Task: estimate the MACE-MPA-0 (machine-learned potential) result for MnGa4 in Im-3m.
Answer: volume 18 Å³/atom